{"compound": "PbSi4O9", "space_group": "C2, #5", "method": "MACE-MPA-0 (machine-learned potential)", "frequency of the lowest Γ-point optical mode (negative values denote imaginary frequencies) [cm⁻¹]": 47.40}